Simulation summary

KCl(110)/TmNiSb(110), coincidence cell 2 by r2SCAN+rVV10 -> work of separation 1.00 J/m², shortest interatomic distance across the interface 2.70 Å, interfacial dipole energy -2.37 eV